DFT results

crystal; symmetry; theory; remark; hole effective mass m_h* harmonically averaged over directions [mₑ]
MgCdPb₂O₄; I4mm; rVV10; doubtful: the gap is so narrow that the bands may be inverted; 1.146